First-principles data

Task: estimate the r2SCAN result for Nb2Ni3Al in P63/mmc, #194.
Answer: net magnetization 0.4 μB/atom

Task: estimate the r2SCAN result for MgWO4 in F-43m, #216.
Answer: formation enthalpy -2.5 eV/atom
As measured, MgWO4 (P2/c) has a formation enthalpy of -345.2 kcal/mol, or -2.495 eV/atom (298 K).